Simulation summary

According to RPBE//rev-vdW-DF2, Al(CH3CH(CH2)CH3)F/NiAl(100) (Al termination) (remark: the same calculation in rev-vdW-DF2 missed its lab check) has a ΔE_form (ref. Al(s), CH4(g), HF(g), H2(g)) of 0.74 eV.

According to DD-PBE0 on HSE06 geometries, an aluminum substitutional on indium neighboring a magnesium substitutional on indium in cubic indium(III) oxide (charge 0, spin 1/2, on the In site with 6 O at a mean 2.18 Å and the In site with 6 O at a mean 2.19 Å, about C1 symmetry, nucleus: In with 6 O at 2.12 to 2.26 Å, 2.26 Å from the atom with the most spin) (remark: a lower, rearranged state exists; the isotropic part lacks core polarization) has an indium-115 isotropic HFC constant of -103 MHz and an axial hyperfine parameter b for indium-115 (with A∥ = a + 2b) of -2.66 MHz.

At the BEEF-vdW on rescaled rev-vdW-DF2 geometries level, Pd substituting for one Ti atom at a depth of 3.1 Å in Si/Ti-terminated TiSi(210) (cell axes ordered b < c < a) (remark: the same calculation in rev-vdW-DF2 missed its lab check on pure metals) shows a Pd_Ti defect formation energy with chemical potentials from solid Pd and solid Ti of 1.62 eV and an E_segr from a like site at 5.1 Å depth to this site (negative if exothermic) of -0.15 eV.

At the optB86b-vdW on r²SCAN geometries level, vacancy-assisted yttrium migration in AlOs (No. 221) (occupying the Al lattice site, associated with a missing Al atom) (remark: not checked against measurements; in the lowest pair an atom of Os has filled the Al vacancy and left its own site empty) shows a binding energy of the solute–vacancy pair (positive values mean binding) of 0.63 eV.

According to r²SCAN, S(i) diffusion in trinickel aluminide (No. 221) (remark: not checked against measurements; run without spin, though r2SCAN would give the crystal moments) has a migration barrier for 3D diffusion without ZPE correction of 1.76 eV and a zero-point-corrected energy barrier to three-dimensional migration of 1.73 eV.

According to PBEsol, the band of the O-H stretch of weakly hydrogen-bonded OH bonded to Ga (one mode per cell) at the reacting site before the step O-H* + O-ZnEt* → (O)2Zn* + C2H6 (earlier: ZnEt2 binds at O-H and loses Et as C2H6) on a-InGaZnO4 with 6.9 surface OH sites per nm² (cell area 1.2 nm²) (remark: not checked against measurements; one small patch, and a learned potential made the glass) has an IR intensity per cell with the field normal to the surface of 0.1 km/mol.

According to r²SCAN+rVV10, a short-circuited TiC(111)/Zn0.67Mg0.33O(0001)/TiC(111) capacitor with a wurtzite film and C-terminated electrodes (8 cation planes thick, ordered alloy with zigzag chains of the rarer cation, rock-salt TiC strained to fit the film, single domain, at the interface that the polarization points toward) (remark: not checked against measurements; the electrode is strained by up to 6.1%; an electrode reconstructed; an interface reacted; the film reconstructed here) has a d(outermost film cations–first electrode plane) of 0.72 angstrom, an electrode rumpling (first atomic layer) of 2.13 angstrom, a Q_Bader/A of the electrode's nearer half of 2.20 e/nm², an average Bader charge of the film's outermost O atoms of -1.39 e and a signed distance from the film's outermost cation plane to its outermost oxygen atom (outward positive) of 2.02 angstrom.

According to r²SCAN+rVV10, the etch step (*N)2(*NH)SiF + HF(g) → (*N)2SiF2···*NH2 (HF adding across the Si-N back bond (to *NH), with a neighbouring group of the surface as the proton's relay) on β-Si3N4(0001) with surface densities of 6.0 NH2/nm² and 6.0 NH/nm² (1.50 nm² surface cell) (remark: not checked against measurements) has an E_ads before reaction (negative = bound) of -0.82 eV.

At the r²SCAN level, a pair of substitutional cobalt (replacing copper) and interstitial oxygen atoms in copper (No. 225) (1.91 Å pair in a 108-site cell, 4 host atoms common to both first shells, O–Cu coordination number 5) shows a minimum O-Cu distance of 1.97 angstrom.

At the collision-limit rate theory on r²SCAN-D4//ωB97X-D3(BJ) level, the homogeneous gas reaction in which TaH2(CH3O)3 and BH3 swap ligands to yield TaH3(CH3O)2 and BH2OCH3 (remark: not checked against measurements; no saddle was found, and the real rate may be far lower; the pair may be trapped as a complex) shows a log10 of an upper limit on the rate constant (cm³ molecule⁻¹ s⁻¹) at 100 °C in the high-pressure limit of -9.3, a log10 of an upper limit on the rate constant (cm³ molecule⁻¹ s⁻¹) at 200 °C in the high-pressure limit of -9.2, a log10 of an upper limit on the rate constant (cm³ molecule⁻¹ s⁻¹) at 300 °C in the high-pressure limit of -9.2 and a log10 of an upper limit on the rate constant (cm³ molecule⁻¹ s⁻¹) at 400 °C in the high-pressure limit of -9.1.

At the harmonic transition-state theory on optB88-vdW//rev-vdW-DF2 level, HCHO(ads) → CH2(ads) + O(ads) on Mo(110) at a F precoverage of 10.7 nm⁻² (surface cell area 1.12 nm²) (remark: the same calculation in rev-vdW-DF2 missed its lab check on clean surfaces' barriers; the layer rearranges into a higher form than its reference, and a lower one may exist; the layer has a lower arrangement that the search missed) shows a log10(kf/s⁻¹) at 200 °C of 9.1, a log10(kf/s⁻¹) at 300 °C of 9.9, a log10(kf/s⁻¹) at 400 °C of 10.4 and a common logarithm of the rate constant of the back reaction in s⁻¹ per site, at 300 °C and unit coverages of -3.2.

According to DD-r²SCAN, a barium substitutional on hafnium neighboring hydrogen in an interstitial position in monoclinic hafnia (No. 14) (total magnetic moment 1 μB for q = -2 and 0 μB for q = -3) (remark: one charge is never the lowest (negative U); such values missed their lab check) has a vertical emission energy for recombination of a conduction band electron with the defect in charge state -2 of 1.53 eV and a vertical optical ionization energy, electron to the conduction band, initial charge state -3 of 5.14 eV.

According to HSE06 on r²SCAN geometries, rutile GeO2 (P42/mnm) with Ti on 6.25% of the Ge sites (2.2×10²¹ cm⁻³) (periodic array of neutral dopants, at the undoped r2SCAN lattice, no spin-orbit coupling) (remark: not checked against measurements) has an electron–dopant scattering potential (rms matrix element × cell volume) for states 0.90 Å⁻¹ apart and 1.89 eV from the band edge of 43 eV Å³.

At the r²SCAN level, a niobium substitutional on hafnium in hafnium mononitride (No. 225) shows a Bader charge on Nb of 1.41 e, a Nb site moment, m(Nb) of 0 μB, an Ω_rel of -1.2 Å3 and a minimum Nb-N distance of 2.31 angstrom.

At the DD-RSH-CAM level, a cobalt substitutional on indium in AlInP2 (No. 115) (remark: this charge state isn't settled) shows a nearest-neighbour Co–P distance, charge state 0 of 2.42 angstrom, a distance of the Co atom from the lattice site, charge 0 of 0.03 angstrom, a nearest-neighbour Co–P distance, charge state -1 of 2.43 angstrom and a distance of the Co atom from the lattice site, charge -1 of 0.01 angstrom.

At the PBEsol on r²SCAN+rVV10 geometries level, a vacuum-separated ZrO2 (100) slab containing 6 cation planes and constructed from the cubic structure (space group Fm-3m) (after adsorption of 2 H2O per 26 Å² on each of the two surfaces) (remark: not checked against measurements) shows an energy of the parent bulk crystal relative to the bulk monoclinic (P21/c) phase of 143.3 meV per cation.

According to r²SCAN+rVV10, one Zr atom on free-standing monolayer 1T-ZrS2 with one S vacancy in the upper face (where it lands from below) (remark: this method missed its lab check) has a signed height from the midplane of the layer, positive above of -2.25 angstrom.

According to binary-encounter-Bethe (BEB) theory on Hartree-Fock orbitals with an ωB97M-V threshold, gaseous LaCl3(thf) (name: trichloro(tetrahydrofuran)lanthanum) (remark: not checked against measurements) has a total electron impact ionisation cross-section at 100 eV of 24.0 Å², a total electron impact ionisation cross-section at 200 eV of 18.9 Å², a total electron impact ionisation cross-section at 500 eV of 11.1 Å² and a total electron impact ionisation cross-section at 1000 eV of 6.69 Å².

At the r²SCAN level, BP (F-43m) with S on 6.25% of the P sites (2.7×10²¹ cm⁻³) (periodic array of neutral dopants, at the undoped r2SCAN lattice, no spin-orbit coupling) (remark: the same calculation in HSE06 missed its lab check) shows a calculated ΔEg (undoped host, same electron density, jellium background) of -0.020 eV, an optical effective mass m*_opt of the dopant-free host with as many extra electrons and a uniform neutralizing background of 0.443 mₑ and a bare plasma energy of the jellium-doped host at the same electron density of 2.89 eV.

At the collision theory for hard spheres 5 Å across level, vapor-phase SiHCl insertion into a bond of B(CH3)3 producing CH3B(CH3)SiHClCH3 (remark: not checked against measurements; no saddle was found, and the real rate may be far lower; may be far slower at low pressure) shows a log10 of an upper limit on the rate constant (cm³ molecule⁻¹ s⁻¹) at 100 °C in the high-pressure limit of -9.4, a log10 of an upper limit on the rate constant (cm³ molecule⁻¹ s⁻¹) at 200 °C in the high-pressure limit of -9.3, a log10 of an upper limit on the rate constant (cm³ molecule⁻¹ s⁻¹) at 300 °C in the high-pressure limit of -9.3 and a log10 of an upper limit on the rate constant (cm³ molecule⁻¹ s⁻¹) at 400 °C in the high-pressure limit of -9.3.

At the r²SCAN+rVV10 level, the band of the Mo-O stretch of O bonded to Mo (mixed with the bend of OH bonded to Si; one mode per cell) at the reacting site after the step O-H* + MoO2Cl2 → O-MoO2Cl* + HCl on 4H-SiC(0001) surface with each topmost Si atom terminated by one OH group (cell area 1.0 nm²) (remark: not checked against measurements; an idealized termination; the product may have lower forms) shows an IR intensity per cell with the field normal to the surface of 79 km/mol.

According to r²SCAN+rVV10 on rev-vdW-DF2 geometries, an ordered monolayer of the phosphonic acid C10H6F17O3P (R-PO(OH)2 → RPO3H* + ½ H2, R = 1H,1H,2H,2H-perfluorodecyl) on bare RuAl(110) surface (remark: this kind of calculation missed its lab check; r2SCAN+rVV10's magnetism here may be an artefact) has a SAM packing density with the lowest energy per adsorbate (2.28 vs 2.66 vs 3.19) of 3.19 molecules/nm².

According to RPBE-D3//r²SCAN+rVV10, Sn(NMe2)4 adsorbed on GaN(0001), with NH2 on three in four of the top Ga atoms and NH3 on the rest (coverage 0.95 × 10¹⁴ cm⁻², molecular state) (remark: not checked against measurements; the slab has an unscreened polarization field) has an E_ads (negative for stable adsorption) of -0.67 eV.

According to transition-state theory on HSE06-D3(BJ)//r²SCAN+rVV10 with a ωB97M-V cluster correction, the etch step (*NH)SiF2(CH3) + H2O(g) → *NH2 + SiF2(CH3)(OH)(g) (H2O breaking the last Si-N back bond) on α-cristobalite SiO2(101) surface with 4.9 single silanols/nm² (1.63 nm² surface cell) (remark: r2SCAN+rVV10 missed its lab check on barriers) has a log₁₀[r(1 Torr, 25 °C)/s⁻¹] for reaction from the gas phase (r per free site) of -8.8, a log₁₀[r(1 Torr, 250 °C)/s⁻¹] for reaction from the gas phase (r per free site) of -4.2, a log₁₀[r(1 Torr, 600 °C)/s⁻¹] for reaction from the gas phase (r per free site) of -1.6, a log10 of the rate constant in s⁻¹ for reaction from the adsorbed state at 25 °C of -7.7, a log10 of the rate constant in s⁻¹ for reaction from the adsorbed state at 250 °C of 1.0 and a log10 of the rate constant in s⁻¹ for reaction from the adsorbed state at 600 °C of 5.7.